First-principles data

Crystal  Symmetry  Case  Method  Remark  Result
CoAl2  P4/mmm  neutral aluminum on the cobalt site, 24-atom simulation cell  HSE06  -  density of states within about 0.4 eV of the Fermi energy 0.351 states/eV per atom
TiTaNb2Co8  P3m1  -  r²SCAN  doubtful  density of states within about 0.4 eV of the Fermi energy 1.218 states/eV per atom; spin polarisation of the electronic states near the Fermi level -19.62 %; maximum atom-resolved spin moment 1.748 μ_B
La8Ge5Sb  I-4  neutral vacant lanthanum site (3-fold site), 28-atom simulation cell  HSE06  doubtful  density of states within about 0.4 eV of the Fermi energy 0.357 states/eV per atom
α-Pt2Si  -  cobalt incorporated on the platinum sublattice, substitution level 1/16  r²SCAN  doubtful: the cell's symmetry or starting geometry may have kept it from a lower structure  density of states within about 0.4 eV of the Fermi energy 0.400 states/eV per atom